First-principles data

We ran DFT-PBEsol on a Nb-on-Ca substitution (NbCa) in cubic CaSiO3 perovskite (Pm-3m, cubic) (site fraction 1/8) and found that its net magnetic moment of the simulation cell (spin only) is 2.926 Bohr magnetons and its largest local magnetic moment (spin contribution) is 2.042 Bohr magnetons.

We ran DFT (r2SCAN) on B substituting for Si (6-fold site) in BaSi4O9 (P-6c2) (1 in 8) and found that its net magnetic moment of the simulation cell (spin only) is 0.999 Bohr magnetons and its largest local magnetic moment (spin contribution) is 0.573 Bohr magnetons.

When a S-on-F substitution (SF) (6-fold site) in AuNaCs2F6 (I4/mmm, tetragonal) (site fraction 1/18) is calculated with DFT (r2SCAN), the net magnetic moment of the simulation cell (spin only) is 0.999 Bohr magnetons and the largest local magnetic moment (spin contribution) is 0.498 Bohr magnetons.

We ran AK13 on Fe substituting for Ta in double perovskite Sr2AlTaO6 (Fm-3m) (1 in 4) and found that its net magnetic moment of the simulation cell (spin only) is 3 Bohr magnetons and its largest local magnetic moment (spin contribution) is 2.501 Bohr magnetons.

We ran B3LYP on an Al-on-Zn substitution (AlZn) in ordered Mg0.25Cd0.5Zn0.25Te (Pm, monoclinic) (site fraction 1/4) (remark: doubtful) and found that its net magnetic moment of the simulation cell (spin only) is 0.000 Bohr magnetons and its largest local magnetic moment (spin contribution) is 0.000 Bohr magnetons.

When neutral interstitial N (N_i) in InTi3 (Fm-3m, cubic) (periodic cell with 32 atoms) is calculated with DFT-PBEsol (remark: doubtful), the net magnetic moment of the simulation cell (spin only) is 10.5 Bohr magnetons.

When an Au-on-Cd substitution (AuCd) (next to 1 S and 3 Se) in HgCd5S2Se4 (P3, trigonal) (site fraction 1/15) is calculated with BEEF-vdW (remark: doubtful: the moment doesn't fit the electron count, so bands are partly filled on this k-mesh), the net magnetic moment of the simulation cell (spin only) is 0.726 Bohr magnetons and the largest local magnetic moment (spin contribution) is 0.140 Bohr magnetons.

We ran EV93 on a Co-on-Nb substitution (CoNb) in NbKO3 (P4mm, tetragonal) (doped with 16.7% cobalt) and found that its net magnetic moment of the simulation cell (spin only) is 1.994 Bohr magnetons and its largest local magnetic moment (spin contribution) is 1.159 Bohr magnetons.

When a Bi-on-Te substitution (BiTe) (site 1 of 2) in W3S4Te2 (Cm, monoclinic) (site fraction 1/6) is calculated with vdW-DF (remark: doubtful: the moment doesn't fit the electron count, so bands are partly filled on this k-mesh), the net magnetic moment of the simulation cell (spin only) is 0.852 Bohr magnetons and the largest local magnetic moment (spin contribution) is 0.168 Bohr magnetons.

When a Te-on-Zn substitution (Te_Zn) (site 1 of 2) in α-V2Zn3O8 (site fraction 1/6) is calculated with LDA+U, the net magnetic moment of the simulation cell (spin only) is 2 Bohr magnetons and the largest local magnetic moment (spin contribution) is 0.957 Bohr magnetons.

We ran DFT (r2SCAN) on a neutral S-on-Br antisite (SBr) in a sheet of ZrS2Br2 (periodic cell with 30 atoms) and found that its net magnetic moment of the simulation cell (spin only) is 1 Bohr magnetons and its largest local magnetic moment (spin contribution) is 0.175 Bohr magnetons.

When a neutral Al monovacancy (VAl) in Al2MgGeN4 (I-42m, tetragonal) (periodic cell with 40 atoms) is calculated with optB86b-vdW, the net magnetic moment of the simulation cell (spin only) is 3 Bohr magnetons and the largest local magnetic moment (spin contribution) is 0.418 Bohr magnetons.